Calculated properties

Crystal	Symmetry	System	Method	Remark	Result
Mo(110), with half a layer of O in threefold hollows (2×1)	-	one impact of a neutral 35 eV Ar atom, incident along the normal, aimed at a point 0.1 Å from the highest atom, which is O, on a line that passes 0.10 Å from O 1.1 Å above the top and 1.65 Å from Mo at the top, slab at 0 K	RPBE on r2SCAN geometries	not checked against measurements; one trajectory, not a mean	reaction energy for initial slab + free projectile → relaxed slab + outgoing species at rest 3.19 eV
InGaZnO$_{4}$ in the amorphous state	-	O atom (bonded to 2 In and 1 Ga; 3.99 Å from the defect) at interstitial H (charge +1; as a hydroxyl; nearest metals Ga at 2.5 Å, Ga at 2.5 Å, In at 2.8 Å, In at 2.8 Å and Ga at 3.2 Å)	r2SCAN meta-GGA	not checked against measurements; a learned potential made the glass; includes a lasting rearrangement of the glass; without the cell's charged background, about 0.2 eV higher per unit of positive charge; with the core hole its sign may differ	ΔE$_{B}$(O 1s, initial state) with respect to the pristine-film O average -0.53 eV; O 1s binding energy shift without final-state effects, relative to the same atom in the absence of the defect -0.15 eV
*CHNH → *CNH + *H on Ni$_{2}$Al$_{3}$(10-11) (Al-terminated)	-	-	harmonic transition-state theory on RPBE//rev-vdW-DF2	-	200 °C forward rate constant, log10(k/s⁻¹) -6.9; 300 °C forward rate constant, log10(k/s⁻¹) -3.3; 400 °C forward rate constant, log10(k/s⁻¹) -0.8; lg(k$_{rev}$/s⁻¹) at 300 °C, site-normalised, unit coverages 2.4
non-crystalline In-Zn oxide of metal composition In:Zn = 1:2	-	O atom (bonded to 4 Zn; 3.46 Å from the defect) at interstitial H (charge -1; as a hydroxyl; nearest metals Zn at 2.5 Å, Zn at 2.6 Å, Zn at 2.6 Å, In at 2.7 Å and In at 2.7 Å)	HSE06 on r2SCAN geometries	such values missed their lab check; a learned potential made the glass; it may ionize in a larger cell; metals trap two of the electrons, and in HSE06 such forms are almost never as stable as charge +1; includes a lasting rearrangement of the glass	NQCC C_Q for ¹⁷O 3.24 MHz
clean RuAl(110) surface	-	ordered monolayer of the amine C18H39N (R-NH2 → RNH2*, R = octadecyl), 5.32 molecules per nm², 2 per cell	rev-vdW-DF2	not checked against measurements; r2SCAN+rVV10's magnetism here may be an artefact	per-molecule reaction energy ΔE$_{r}$ (from the uncoated surface and gaseous reactant, ΔE$_{r}$ < 0 favorable) -2.36 eV; areal reaction energy ΔE/A (uncoated surface and gas as reference, ΔE < 0 favorable) -12.6 eV/nm²; work function of the bare surface 4.96 eV
amorphous In-Ga-Zn-O (In:Ga:Zn = 1:4:1)	-	Ga atom (bonded to 4 O; 2.69 Å from the defect) at interstitial H (charge -1; as a hydroxyl; nearest metals Ga at 2.3 Å, Ga at 2.4 Å, Ga at 2.6 Å, Ga at 2.7 Å and Ga at 2.8 Å)	r2SCAN meta-GGA	not checked against measurements; a learned potential made the glass; metals trap two of the electrons, and in HSE06 such forms are almost never as stable as charge +1; includes a lasting rearrangement of the glass; without the cell's charged background, about 0.2 eV higher per unit of positive charge; with the core hole its sign may differ	ΔE$_{B}$(Ga 1s, initial state) with respect to the pristine-film Ga average 0.18 eV; Ga 1s binding energy shift without final-state effects, relative to the same atom in the absence of the defect -0.07 eV
wurtzite GaN with Sr on 8.33% of the cation sites and Ge on 8.33% of the cation sites	-	stress-free, one quasi-random Ga40Sr4Ge4N48 cell, lowest unconstrained path found for polarization reversal in 48 formula units	HSE06 on r2SCAN+rVV10 geometries	-	calculated band gap (at the transition state) 2.38 eV
α-quartz SiO2	P3221	Sn on Si's site next to Zr on Si's site, charge +1, spin 1/2, about C1 symmetry, nucleus: Si with 4 O at 1.60 to 1.61 Å, 3.38 Å from the atom with the most spin	DD-PBE0 on HSE06 geometries	-	net unpaired spin inside the atomic Voronoi polyhedron 0.000 electrons